Computed values

With PET-OMAD-S (machine-learned potential), we obtain for ordered Cd0.6Zn0.4Te (#8) a V/N of 31.6 A^3/atom.